We ran TM on the (11-20) surface of Nb4V2Mo3 in P-3m1 (9.0 Å film) and found that its work function is 4.61 eV. When the (11-20) surface of Cd5S4Se in R-3m (5.8 Å film) is calculated with vdW-DF, the work function is 4.92 eV. We ran PBEsol on the (010) surface of YSc2CuAl3Ge2 in Amm2 (11.8 Å film) and found that its work function is 3.50 eV. When the (1 0 0) Sc₂NiIn₂Sn₄ surface in No. 65 (4.2 Å film) is calculated with LDA, the work function is 4.19 eV. We ran SOGGA on the (110) surface of HfZr4Zn5 in P4/mmm (9.3 Å film) and found that its work function is 4.06 eV. We ran PBEsol on the (10-10) Ca₃PtGa₃Sn₂ surface in No. 189 (18.7 Å film) and found that its work function is 3.38 eV. When the (1 1 0) YPtPdIn surface in No. 216 (11.8 Å film) is calculated with PBEsol, the work function is 3.70 eV. When the (10-11) AlB2-type YB₂ surface (11.4 Å film) is calculated with HSE12, the work function is 3.19 eV. When the (1 1 0) MnFe₂Pt₂Ni surface in No. 123 (3.8 Å film) is calculated with r2SCAN (remark: not the ground state; doubtful), the work function is 4.79 eV. We ran MS-PBEl on the (1 0 0) Ti₂Pt surface in No. 139 (11.0 Å film) and found that its work function is 3.65 eV. We ran AM05 on the (1 1 0) Pd₇SnP₂ surface in No. 69 (7.9 Å film) and found that its work function is 4.49 eV. We ran r2SCAN+SOC on the (10-10) surface of CaHgSn in P63mc (4.2 Å film) and found that its work function is 3.65 eV.